Calculated properties

NbTe3 (space group P2_1/m) / r2SCAN+D3(BJ) / average volume per atom: 27.1 Å^3/atom
ScTi5Zn7 (space group R3m) / GGA-PBEsol / average volume per atom: 15.2 Å^3/atom
MnFe2Pt (space group I4/mmm) / GGA-PBEsol (remark: not the ground state) / average volume per atom: 12.8 Å^3/atom
Sr2PtH6 (space group Cmce) / GGA-PBEsol / average volume per atom: 11.6 Å^3/atom
Sc2AsPS8 (space group P1) / r2SCAN+D3(BJ) / average volume per atom: 22.2 Å^3/atom
Ba4Ca2SnGeTe8 (space group C2/m) / MACE-MPA-0 (machine-learned potential) / average volume per atom: 37.5 Å^3/atom
Sn2GeTeSe3 (space group Cm) / HSE / average volume per atom: 27.2 Å^3/atom
KTlCdSnTe4 (space group I222) / PET-MAD-S 1.6 (machine-learned potential) / average volume per atom: 34.3 Å^3/atom
Y2CuZn4Ga3 (space group P-4m2) / SevenNet-l3i5 (machine-learned potential) / average volume per atom: 18.1 Å^3/atom
Zr2Sn (space group P6_3/mmc) / r²SCAN / average volume per atom: 22.1 Å^3/atom
IrPd2AgO6 (space group R3) / MS1 / average volume per atom: 11.9 Å^3/atom
Zr5TiN (space group Cm) / BEEF-vdW / average volume per atom: 19.8 Å^3/atom